Computed values

Calculations on Al on Si's site next to Cl on C's site in 4H-SiC (P63mc) (4H polytype, charge -1, spin 1/2, on the hexagonal site of C and the quasi-cubic site of Si, about C1 symmetry, nucleus: Cl with 2 Si at 2.17 to 2.47 Å and 1 Al at 2.25 Å, part of the defect, 2.47 Å from the atom with the most spin) with DFT-HSE06 yield a C_Q(³⁵Cl) of -17.3 MHz, an EFG asymmetry (V_xx − V_yy)/V_zz of 0.74, a ∫(ρ↑ − ρ↓) dV over the atom's Voronoi cell of 0.018 electrons, a net s-electron spin within the atom's projector augmented-wave sphere of 0.004 electrons, a p-projected spin magnetization within the atom's PAW sphere of 0.009 electrons and a d contribution to the site's PAW-sphere spin magnetisation of 0.002 electrons.
With PBEsol on HSE06 geometries, we obtain for a pair made of a substitutional F impurity at the O site and a substitutional Cl impurity at the O site in monoclinic ZrO2 (P21/c, monoclinic) (charge +1, spin 1/2, on the O site with 3 Zr at a mean 2.09 Å and the O site with 3 Zr at a mean 2.09 Å, about C1 symmetry, nucleus: Cl with 3 Zr at 2.45 to 2.64 Å, 1 F at 2.61 Å and 3 O at 2.69 to 2.79 Å, part of the defect, 2.45 Å from the atom with the most spin) a C_Q(³⁵Cl) of 10.6 MHz and a ∫(ρ↑ − ρ↓) dV over the atom's Voronoi cell of 0.019 electrons.